First-principles data

Formula, Case, Method, Remark, Result
MoOCl4* → MoOCl3* + Cl* on Mo(110) precovered with 6.2 O/nm², supercell area of 1.12 nm², harmonic transition-state theory on optB88-vdW//rev-vdW-DF2, "the same calculation in rev-vdW-DF2 missed its lab check on clean surfaces' barriers; no saddle, as the path falls straight to the products; may be too fast, as any rise to the separated fragments isn't counted", decadic logarithm of the reactive sticking coefficient at 300 °C in the absence of blocking by the layer 0.0
reaction Cu(dmap)2* → Cu(CH3N(CH3)CH2CH(CH2)O)(dmap)* + H* on Al-terminated θ-CuAl2(001) precovered with 1.6 dmap per nm², "1.83 nm² cell, dmap: 1-dimethylamino-2-propoxide", harmonic transition-state theory on r2SCAN+rVV10//rev-vdW-DF2, "the same calculation in rev-vdW-DF2 missed its lab check on clean surfaces' barriers; the surface itself rearranges; the layer rearranges into a higher form than its reference, and a lower one may exist; a lower path, on which other bonds change too, may exist; may be too fast, as any rise to the separated fragments isn't counted", decadic logarithm of the reactive sticking coefficient at 300 °C in the absence of blocking by the layer 0.0
the reaction Ru(cymene)(chd)* → Ru(cyclo[C(C(CH3)2)CHCHC(CH3)CHCH])(chd)* + H* on Ru(0001) precovered with 0.6 cymene per nm², "1.59 nm² cell, chd: 1,3-cyclohexadiene, cymene: p-cymene", harmonic transition-state theory on rev-vdW-DF2, "this method missed its lab check on clean surfaces' barriers; any barrier to entering the layer is left out; may be too fast, as any rise to the separated fragments isn't counted", decadic logarithm of the reactive sticking coefficient at 300 °C in the absence of blocking by the layer 0.0
reaction Rh(acac)(cod)* → Rh(cyclo[CH2CH2CHCHCH2CHCHCH])(acac)* + H* on Rh(111) precovered with 10.2 Si per nm², "1.57 nm² cell, acac: acetylacetonate, cod: 1,5-cyclooctadiene", harmonic transition-state theory on optB88-vdW//rev-vdW-DF2, "the same calculation in rev-vdW-DF2 missed its lab check on clean surfaces' barriers; the barrier may be far too high, as the path may not begin at the reactant's lowest pose; the surface itself rearranges; only an estimate, as no saddle converged; may be too fast, as any rise to the separated fragments isn't counted", log10 of the reactive uptake coefficient per gas-surface collision at T = 300 °C 0.0